C18H10Se4 (space group P-1) was studied in r2SCAN+D3(BJ) (remark: without LO-TO splitting), where its ω_max(Γ) equals 3203 cm-1. Within PET-OMat-S (machine-learned potential), Hf3O10Ti2 (space group R-3m, rhombohedral) (remark: without LO-TO splitting) is found to have an ω_max(Γ) of 635 cm-1. CrN4TaV2 (space group R3m, rhombohedral) was studied in PET-OMat-S (machine-learned potential) (remark: without LO-TO splitting), where its ω_max(Γ) equals 593 cm-1. Ag3CoNi12 (space group P4/mmm, tetragonal) was studied in PET-OMat-S (machine-learned potential) (remark: without LO-TO splitting), where its ω_max(Γ) equals 273 cm-1. Within LDA, Cr2FeGaN (space group P4/mmm) (remark: without LO-TO splitting) is found to have an ω_max(Γ) of 658 cm-1. Within MACE-MPA-0 (machine-learned potential), FePd (space group Pmma, orthorhombic) (remark: without LO-TO splitting) is found to have an ω_max(Γ) of 216 cm-1. Within PBEsol, Fe2SnZr (space group Fm-3m, cubic) (remark: without LO-TO splitting) is found to have an ω_max(Γ) of 242 cm-1. Within PBEsol, Be2Hf (space group P6/mmm, hexagonal) (under uniaxial strain of +1.5% in the [11-20] direction) (remark: without LO-TO splitting) is found to have an ω_max(Γ) of 626 cm-1. CoKO2 (space group P6_3/mmc, hexagonal) was studied in PET-OMat-S (machine-learned potential) (remark: without LO-TO splitting), where its ω_max(Γ) equals 580 cm-1. Ru4SbSc3 (space group R-3m, rhombohedral) was studied in SevenNet-0 (machine-learned potential) (remark: without LO-TO splitting), where its ω_max(Γ) equals 219 cm-1. NbPd12TiV2 (space group I4/mmm, tetragonal) was studied in MACE-MPA-0 (machine-learned potential) (remark: without LO-TO splitting), where its ω_max(Γ) equals 230 cm-1. Hf4MgN5 (space group I4/m, tetragonal) was studied in MACE-MPA-0 (machine-learned potential) (remark: without LO-TO splitting), where its ω_max(Γ) equals 448 cm-1. VZnCd2In3 (space group C2/m) was studied in SevenNet-l3i5 (machine-learned potential) (remark: without LO-TO splitting), where its ω_max(Γ) equals 171 cm-1. C6H8F4Hg2N2 (space group P-1) was studied in PET-MAD-S 1.6+D3(BJ) (machine-learned potential) (remark: without LO-TO splitting), where its ω_max(Γ) equals 3196 cm-1. O4SiTi (space group Cmmm, orthorhombic) was studied in PBEsol (remark: without LO-TO splitting), where its ω_max(Γ) equals 849 cm-1. AgAl4CoRh2 (space group R-3m, rhombohedral) was studied in PET-OMat-S (machine-learned potential) (remark: without LO-TO splitting), where its ω_max(Γ) equals 321 cm-1.